Task: estimate the r2SCAN result for In3GaTeS3 [Pm] (+1.5% biaxial strain in the (001) plane, other dimensions held).
Answer: min. optical phonon freq. at Γ (imag. as negative) 42.99 cm⁻¹, mean clamped-ion dielectric constant 8.903 and n_∞ (orientational average) 2.984

Q: What does PBEsol give for CsGaS2-mC16?
A: The min. optical phonon freq. at Γ (imag. as negative) is 30.23 cm⁻¹, the mean clamped-ion dielectric constant is 3.945 and the n_∞ (orientational average) is 1.986.

Q: What does rVV10 give for 1T-palladium diselenide?
A: The min. optical phonon freq. at Γ (imag. as negative) is 106.6 cm⁻¹.

Q: What does PET-OMAD-S (machine-learned potential) give for Sc2InAl2N5 [I4mm]?
A: The min. optical phonon freq. at Γ (imag. as negative) is 64.68 cm⁻¹.